{"compound": "OH-terminated amorphous HfO2 (6.7 OH nm⁻²)", "system": "surface Hf atom (bonded to 6 O, and to F of the adsorbate; 3.0 Å below the adsorbate-free surface's top heavy atom) beside reacted HF (split into F (on Hf) and H (on O)), coverage 0.84 per nm²", "method": "PBEsol ΔSCF on r2SCAN+rVV10 geometries", "remark": "its lab check passed, but had no case like this; one small patch, and a learned potential made the glass; other products may be lower; less sure for a transition metal in a compound", "XPS chemical shift of Hf 4f7/2 from the substrate component [eV]": 0.56}